DD-r2SCAN run on wurtzite GaN in P63mc, Li on Ga's site next to Zn on Ga's site, net spin 2 μB at charge -1 and 1 μB at charge -2 (remark: the pair isn't bound at some charges) finished: mass-weighted lattice relaxation ΔQ between the -1 and -2 charge states = 1.84 amu^½ Å, largest single-atom relaxation between charge states -1 and -2 = 0.18 Å
HSE run on Cl interstitial near the amorphous HfO2/amorphous InGaZn4O7 interface, 3.2 Å into the amorphous InGaZn4O7 from interface 2, bonded to 3 Hf + 1 In + 1 Zn at charge +3, bonded to 2 Zn at charge -1 (remark: one site in one model; the glass itself may hold the carrier; not converged with the cell's size; this method missed its lab check; includes rebonding) finished: 1D configuration coordinate offset ΔQ, charge states +1/-1 = 17.0 amu^½ Å
r²SCAN run on InGaZnO4 (IGZO) in No. 10, Sn–vacancy complex (Sn_Ga–Va_In), cations ordered, In site, first shell of 6 O with mean distance 2.19 Å, m_tot = 1 μB at q = -1 and 0 μB at q = -2 (remark: the same atoms are lower as another defect) finished: mass-weighted lattice relaxation ΔQ between the -1 and -2 charge states = 1.10 amu^½ Å, largest single-atom relaxation between charge states -1 and -2 = 0.06 Å
r²SCAN run on cubic boron nitride, Zn-on-B substitution, total spin moment of 1 μB in the 0 charge state and 0 μB in the -1 charge state finished: mass-weighted lattice relaxation ΔQ between the 0 and -1 charge states = 0.36 amu^½ Å, largest single-atom relaxation between charge states 0 and -1 = 0.03 Å
r²SCAN run on 4H-silicon carbide, Mg–C complex (Mg_Si–C_i), at the k site of the Si sublattice, magnetization 0 μB (charge state +2) and 1 μB (charge state +1), metastable geometry in charge state +2 (remark: it has rearranged away from the named sites; the same atoms are lower as another defect) finished: mass-weighted lattice relaxation ΔQ between the +2 and +1 charge states = 1.04 amu^½ Å, largest single-atom relaxation between charge states +2 and +1 = 0.13 Å
DD-r2SCAN run on wurtzite AlN in P63mc, Ge on Al's site next to a vacancy of N, net spin 1 μB at charge +1 and 0 μB at charge 0 finished: mass-weighted lattice relaxation ΔQ between the +1 and 0 charge states = 1.71 amu^½ Å, largest single-atom relaxation between charge states +1 and 0 = 0.15 Å
DD-r2SCAN run on CaF2 (calcium fluoride) in No. 225, vacant Ca site, total spin moment of 0 μB in the 0 charge state and 1 μB in the -1 charge state finished: mass-weighted lattice relaxation ΔQ between the 0 and -1 charge states = 7.45 amu^½ Å, largest single-atom relaxation between charge states 0 and -1 = 1.34 Å
HISS run on zinc blende ZnS in No. 216, Ge-on-Zn substitution, total spin moment of 0 μB in the +2 charge state and 1 μB in the +1 charge state finished: mass-weighted lattice relaxation ΔQ between the +2 and +1 charge states = 2.46 amu^½ Å, largest single-atom relaxation between charge states +2 and +1 = 0.17 Å
HISS run on diamond cubic Si in Fd-3m, C on Si's site next to In on Si's site, net spin 1 μB at charge 0 and 0 μB at charge -1 finished: mass-weighted lattice relaxation ΔQ between the 0 and -1 charge states = 1.38 amu^½ Å, largest single-atom relaxation between charge states 0 and -1 = 0.10 Å
DD-r2SCAN run on monoclinic HfO2 in P21/c, Si on Hf's site next to W on Hf's site, net spin 2 μB at charge 0 and 1 μB at charge -1, in a metastable form at charge 0 (remark: may be a broken-symmetry spin state) finished: mass-weighted lattice relaxation ΔQ between the 0 and -1 charge states = 1.48 amu^½ Å, largest single-atom relaxation between charge states 0 and -1 = 0.12 Å
HSE run on O interstitial near the amorphous Al2O3/amorphous In3GaZn2O8 interface, depth of 1.3 Å in amorphous Al2O3 from interface 1, 2 O neighbor(s) in charge state +2, 3 Al neighbor(s) in charge state -2 (remark: one site in one model; includes a wider rearrangement of the stack; not converged with the cell's size; this method missed its lab check; includes rebonding) finished: 1D configuration coordinate offset ΔQ, charge states +1/0 = 11.2 amu^½ Å
HSE run on α-quartz SiO2 in P3221, C on O's site next to P on Si's site, net spin 2 μB at charge +1 and 1 μB at charge 0 finished: mass-weighted lattice relaxation ΔQ between the +1 and 0 charge states = 1.86 amu^½ Å, largest single-atom relaxation between charge states +1 and 0 = 0.24 Å
HSE run on monoclinic zirconia, N-on-O substitution, 4-fold Zr-coordinated O site, mean distance 2.21 Å, total magnetic moment 1 μB for q = 0 and 0 μB for q = -1, metastable configuration for q = 0 (remark: one charge is never the lowest (negative U)) finished: mass-weighted lattice relaxation ΔQ between the 0 and -1 charge states = 2.39 amu^½ Å, largest single-atom relaxation between charge states 0 and -1 = 0.17 Å
HSE run on Zn on Hf's site near the interface of amorphous HfO2 on amorphous In3GaZn2O8, 2.0 Å into the amorphous HfO2 from interface 1, at a site bonded to 8 O (remark: one site in one model; a metastable level; involves a charge at which the stack's own anions bond to each other; not converged with the cell's size; this method missed its lab check; includes rebonding) finished: 1D configuration coordinate offset ΔQ, charge states +2/+1 = 13.5 amu^½ Å
DD-r2SCAN run on monoclinic gallium oxide, Se-on-O substitution, O sublattice position coordinated by 3 Ga atoms, mean separation 1.91 Å, total spin magnetization 0 μB (charge state +2), 1 μB (charge state +1) (remark: one charge is never the lowest (negative U)) finished: mass-weighted lattice relaxation ΔQ between the +2 and +1 charge states = 5.55 amu^½ Å, largest single-atom relaxation between charge states +2 and +1 = 0.71 Å
r²SCAN run on ZnO (zinc oxide), Ag–vacancy complex (Ag_Zn–Va_O), total spin moment of 1 μB in the +2 charge state and 0 μB in the +1 charge state (remark: one charge would lose its carrier to a band) finished: mass-weighted lattice relaxation ΔQ between the +2 and +1 charge states = 8.73 amu^½ Å, largest single-atom relaxation between charge states +2 and +1 = 0.77 Å